Calculated properties

## lanthanum ditelluride in C2/m, No. 12
HSE results
computed minimum direct energy gap: 1.82 eV